hexagonal Hf$_{2}$Ti$_{2}$Cu$_{3}$ (space group P6/mmm)
functional: r²SCAN
remark: the magnetic order is undecided
maximum magnetic moment on an individual atom: 0.35 μ_B
spontaneous magnetization: 0.00 T
magnitude of the spin polarisation P at the Fermi energy: 0.0 %
energy by which FM order is favored over the best competing order: -2 meV per magnetic atom

cubic Laves phase YCo$_{2}$
functional: GGA-PBE
maximum magnetic moment on an individual atom: 1.18 μ_B
spontaneous magnetization: 0.47 T
magnitude of the spin polarisation P at the Fermi energy: 72 %
energy by which FM order is favored over the best competing order: 26 meV per magnetic atom
measured: YCo2 (amorphous): saturation moment per atom 1.07 μB (per Co atom, extrapolated to 0 K)

monoclinic ScZrCoSi$_{2}$ (space group C2/m)
functional: r²SCAN
remark: the magnetic order is undecided
maximum magnetic moment on an individual atom: 0.63 μ_B
spontaneous magnetization: 0.07 T
magnitude of the spin polarisation P at the Fermi energy: 26 %
energy by which FM order is favored over the best competing order: 0.3 meV per magnetic atom

cubic Fe$_{3}$WN$_{4}$ (space group Pm$\bar{3}$m)
functional: r²SCAN
maximum magnetic moment on an individual atom: 3.41 μ_B
spontaneous magnetization: 0.00 T
magnitude of the spin polarisation P at the Fermi energy: 0.0 %
energy by which FM order is favored over the best competing order: -271.9 meV per magnetic atom